Simulation summary

Crystal	System	Theory	Remark	Result
intact Si–O bond near the amorphous HfO2/amorphous SiO2 interface	1.3 Å into the amorphous SiO2 from interface 1, total charge 0, reaction: Si-O + a free H atom → Si• + H-O	HISS	one path at one site in one model; the bonds that change differ from those named; the path may cross electronic states; an end point may not be fully relaxed; more than one step, with one saddle converged; not checked against measurements	activation energy of the forward reaction 2.13 eV
an O dangling bond (backed by one Si) near the interface of SiO2 on the polar faces of 4H-SiC	3.3 Å into the amorphous SiO2 from interface 1, the Si face, (0001), of 4H-SiC against SiO2, total charge 0, reaction: O-H → bare O + H in a nearby bond	DFT-HSE06	one path at one site in one model; the bonds that change differ from those named; not checked against measurements	activation energy of the forward reaction 2.81 eV; ETS − EFS 0.94 eV; EFS − EIS 1.87 eV
SiO2 on Si(110)	Si dangling bond (backed by three Si, a centre of the Pb family) near the interface, 0.7 Å into the Si from interface 2, total charge 0, reaction: Si• + H2 → Si-H + H	HISS	one path at one site in one model; the bonds that change differ from those named; the released atom ends up bonded, not free; the same calculation in HSE06 missed its lab check	activation energy of the forward reaction 1.07 eV; ETS − EFS 0.64 eV; EFS − EIS 0.44 eV
O vacancy close to the interface between Al2O3 and the cation-terminated (001) surface of In0.5Ga0.5As	0.1 Å into the In0.5Ga0.5As from interface 1, the upper cation-terminated (001) face of In0.5Ga0.5As against Al2O3, total charge 0, reaction: the O vacancy + H2 → 2 H on its cations	DFT-r2SCAN	one path at one site in one model; an end point may not be fully relaxed; not checked against measurements	activation energy of the forward reaction 1.98 eV
SiO2 on Si0.75Ge0.25(001) strained to Si	Si dangling bond (backed by two Si and one Ge, a centre of the Pb family) near the interface, 0.9 Å into the Si0.75Ge0.25 from interface 1, total charge 0, reaction: Si• + H2 → Si-H + H	DFT-r2SCAN	one path at one site in one model; the released atom ends up bonded, not free; the same calculation in HSE06 missed its lab check	activation energy of the forward reaction 1.14 eV
oxygen vacancy near the a-Al2O3/a-InGaZnO4 interface	1.2 Å into the amorphous Al2O3 from interface 1, total charge +2, reaction: H in the O vacancy + H on a nearby anion → the vacancy + H2	HISS	one path at one site in one model; may include a change elsewhere in the stack; not checked against measurements	activation energy of the forward reaction 1.29 eV; ETS − EFS 0.14 eV; EFS − EIS 1.15 eV
germanium dangling bond back-bonded to three germanium atoms near the interface of GeO2 with Ge(001)	0.9 Å into the Ge from interface 1, total charge +1, reaction: Ge-H + H in a bond of the channel → bare Ge + H2	DFT-HSE06	one path at one site in one model; an end point may not be fully relaxed; more than one step, with one saddle converged; the reactants have a lower arrangement; not checked against measurements	activation energy of the forward reaction 1.01 eV
a regular O atom near the interface of amorphous HfO2 on amorphous In3GaZn2O8	3.4 Å into the amorphous HfO2 from interface 2, total charge +1, reaction: O-H → H on another O, sought towards the channel's middle	DFT-HSE06	one path at one site in one model; not checked against measurements	activation energy of the forward reaction 0.25 eV
silicon dangling bond back-bonded to three nitrogen atoms near the interface of Si3N4 on polar GaN faces	5.1 Å into the amorphous Si3N4 from interface 2, the N face, (000-1), of GaN against Si3N4, total charge 0, reaction: Si• + HF → Si-F + H	r2SCAN+rVV10	one path at one site in one model; the start was held apart, and is no minimum; a higher saddle may be missing; more than one step, with one saddle converged; the path dips below its start; not checked against measurements	activation energy of the forward reaction 0.18 eV
unbroken, regular In-O bond in the vicinity of the a-SiO2-on-a-InGaZnO4 interface (model no. 2)	0.4 Å into the amorphous SiO2 from interface 1, total charge 0, reaction: In-O + HF → In-F + H-O	DFT-HSE06	one path at one site in one model; the bonds that change differ from those named; not checked against measurements	activation energy of the forward reaction 1.38 eV; ETS − EFS 0.06 eV; EFS − EIS 1.32 eV
near-interface N dangling bond with two Si back bonds for Si3N4 on polar-oriented Al0.25Ga0.75N	3.3 Å into the amorphous Si3N4 from interface 1, the metal face, (0001), of Al0.25Ga0.75N against Si3N4, total charge 0, reaction: N-H + H′2 → N-H′ + HH′	RPBE	one path at one site in one model; not checked against measurements	activation energy of the forward reaction 1.62 eV; ETS − EFS 1.61 eV; EFS − EIS 0.00 eV
Si dangling bond with two Si and one O back bonds near the interface of Si(001) with a HfO2/SiO2 stack	0.6 Å into the Si from interface 1, the upper (001) face of Si against SiO2, total charge 0, reaction: Si-H + H2O → Si-OH + H2	r2SCAN+rVV10	one path at one site in one model; not checked against measurements	activation energy of the forward reaction 3.24 eV
dangling bond on an N atom bonded to three Ga, near SiO2/polar-Al0.25Ga0.75N interfaces	0.9 Å into the Al0.25Ga0.75N from interface 2, the N face, (000-1), of Al0.25Ga0.75N against SiO2, total charge 0, reaction: N• + H2 → N-H + H	DFT-HSE06	one path at one site in one model; a route with other bond changes is lower; a higher saddle may be missing; not checked against measurements	activation energy of the forward reaction 1.09 eV; ETS − EFS 1.51 eV
SiO2 on biaxially strained Si0.5Ge0.5(001) (in-plane lattice constant of Si)	Si dangling bond (backed by two Si and one Ge, a centre of the Pb family) near the interface, 0.9 Å into the Si0.5Ge0.5 from interface 1, total charge 0, reaction: Si• + H2 → Si-H + H	r2SCAN+rVV10	one path at one site in one model; the released atom ends up bonded, not free; the reactants have a lower arrangement; the same calculation in HSE06 missed its lab check	activation energy of the forward reaction 1.07 eV
Si₂Ge≡Si• centre near the HfO2/SiO2/Si0.75Ge0.25(001) interface, Si0.75Ge0.25 pseudomorphically strained to Si	0.4 Å into the Si0.75Ge0.25 from interface 1, the upper (001) face of Si0.75Ge0.25 against SiO2, total charge 0, reaction: among the atoms of Si• + HF, a step that breaks Ge-Si, Hf-F and O-H and forms Si-F and Si-H	r2SCAN+rVV10	one path at one site in one model; a more direct path may be much lower; not checked against measurements	activation energy of the forward reaction 2.88 eV; ETS − EFS 2.07 eV
intact In–O bond near the amorphous Al2O3/amorphous In3GaZn2O8 interface	3.3 Å into the amorphous In3GaZn2O8 from interface 2, total charge 0, reaction: In-O + H2O → In-OH + H-O	RPBE	one path at one site in one model; an end point may not be fully relaxed; not checked against measurements	activation energy of the forward reaction 0.37 eV; ETS − EFS 0.50 eV; EFS − EIS -0.13 eV